Computed values

[DFT (PBEsol)] Pu2Rh2In(100) (P4/mbm, #127), 11.1 Å thick film: γ_surf = 1.5 J m-2
[r²SCAN+rVV10] Sn2Si5(100) (C2/m, #12), H-passivated thin film, t = 16.4 Å: E_vac − E_CBM = 4.0 eV
[DFT (PBEsol)] NaZrS2(11-20) (R-3m, #166), 3.6 Å thick film: γ_surf = 0.8 J m-2
[hybrid DFT (HSE06)] D022 Pd3In, Bi-for-Pd substitution (Bi_Pd) (site 2 of 2), 1/24 substitution (remark: doubtful: it includes the strain energy of another functional's geometry): energy of substitution = 1.0 eV
[r²SCAN+D3(BJ)] CdHgTe2 (P21/c), neutral Te vacancy (site 2 of 2), 32-atom cell: calculated largest gap near E_F = 1.086 eV, calculated energy separation between the highest filled and lowest empty states = 1.086 eV
[hybrid DFT (HSE06)] MgHg2S3 (Cmc21), I substituting for S (next to 3 Hg and 1 Mg), 1 in 18: calculated largest gap near E_F = 1.566 eV, calculated energy separation between the highest filled and lowest empty states = 0.000 eV
[MACE-MPA-0 (machine-learned potential)] Na5CuO2Te (P4/mmm, #123), I-for-Te substitution (I_Te), 1/4 substitution: energy of substitution = -0.1 eV
[HISS] Mg2CdSn3O6 (Cm, #8): calculated largest gap near E_F = 3.136 eV, calculated energy separation between the highest filled and lowest empty states = 3.136 eV
[DFT-LDA] HfTiNiSi2 (Pmc2_1, #26) (remark: doubtful: it includes the strain energy of another functional's geometry): formation enthalpy = -0.8 eV per atom
[DFT (r2SCAN)] Ba2MgAu3Zn4 (P-4m2, #115), neutral Au vacancy defect (Vac_Au) (4-fold site), 30-atom cell, μ_i = μ_i(pure element) (remark: doubtful: it includes the strain energy of another functional's geometry): ΔE_f = 1.9 eV
[hybrid DFT (HSE06)] Ti5TaSb2 (P-4m2, #115), neutral Ta-on-Ti antisite defect (Ta_Ti) (site 1 of 2), 32-atom cell, μ_i = μ_i(pure element) (remark: doubtful: it includes the strain energy of another functional's geometry): ΔE_f = 0.4 eV
[DFT (r2SCAN)] Au13Ag3 (Amm2), neutral Ag vacancy (next to 2 Ag and 10 Au), 32-atom cell: average outward displacement of the defect's nearest neighbors = -0.047 angstrom, maximum displacement of a host atom from its unrelaxed position = 0.076 angstrom